Simulation summary

With HSE06, we obtain for GaAl3P3N (Amm2) a ρ_calc of 3.007 g cm⁻³, a mean NN distance of 2.143 Å, a unit-cell parameter a of 3.712 Å, a b-axis lattice constant of 7.405 Å, a lattice constant c of 10.35 Å and an average distance from the N site to its 4 nearest neighbors of 2.070 Å.